We ran a mean-field microkinetic model on r²SCAN+rVV10//rev-vdW-DF2 (worse than guessing on published processes) on thermal ALD of NbSi2 on Si-terminated NbSi2(10-12) from NbH3Cp2, then Si3H8 (doses: 10 Pa for 2 s then 100 Pa for 10 s, with 5 s purges) (remark: this model missed its lab check; the model has no sink for the precursor's carbon, so any that stays limits growth; saturation is unsure, as dense layers rebuild the surface; no growth of NbSi2, with solid SiC favoured; that may be false, as this functional puts deposition too far uphill) and found that its net per-cycle Nb growth at 100 °C is 0.00 atoms/nm², its net per-cycle Si growth at 100 °C is 0.00 atoms/nm², its net per-cycle Nb growth at 200 °C is 0.00 atoms/nm², its net per-cycle Si growth at 200 °C is 0.00 atoms/nm², its net per-cycle Nb growth at 300 °C is 0.00 atoms/nm² and its net per-cycle Si growth at 300 °C is 0.00 atoms/nm².